Formula  System  Method  Remark  Result
β-Si3N4(0001) with NH2 and NH coverages of 6.0 and 6.0 nm⁻²  etch step (*N)2(*NH)Si(OH) + HCOOH(g) → (*N)(*NH)Si(OCHO)(OH) + *NH (HCOOH breaking the Si-N back bond (to *N)), 1.50 nm² slab model  HSE06-D3(BJ)//r2SCAN+rVV10 with a CCSD(T) cluster correction  not checked against measurements  adsorption energy before reaction (negative if bound) -0.67 eV; reaction energy (from the separated reactants to the product) 1.10 eV
the reaction Ti(NH3)CpCl3* → Ti(NH2)CpCl3* + H* on N/Ti-terminated TiN(100)  -  RPBE//rev-vdW-DF2  this method puts whole depositions too far uphill  reaction energy (each species adsorbed separately) -0.22 eV
amorphous In-Ga-Zn oxide (In:Ga:Zn = 5:1:3)  O atom (neighbours Zn at 1.86 Å (which has 3 O), Zn at 2.03 Å (5 O), In at 2.18 Å (6 O), In at 2.22 Å (6 O); 3.01 Å from the defect) at an O vacancy holding one H (charge +1; as H on metal; the missing O was bonded to 1 Ga and 2 Zn; nearest metals Ga at 1.9 Å, Zn at 2.0 Å, Zn at 2.3 Å, In at 3.0 Å and Ga at 3.4 Å)  r2SCAN  such values missed their lab check; a learned potential made the glass; the sign means little, as η is near 1  quadrupole coupling C_Q of ¹⁷O 2.86 MHz; field-gradient asymmetry η 0.98
amorphous indium gallium zinc oxide with an atomic ratio of In:Ga:Zn = 1:4:1  O atom (bonded to 3 Ga; 2.94 Å from the defect) at an O vacancy (charge +2; the missing O was bonded to 1 In and 2 Ga; nearest metals In at 2.2 Å, Ga at 2.7 Å, Ga at 2.8 Å, In at 3.3 Å and Ga at 3.5 Å)  r2SCAN  such values missed their lab check; a learned potential made the glass  quadrupole coupling C_Q of ¹⁷O 5.88 MHz; field-gradient asymmetry η 0.43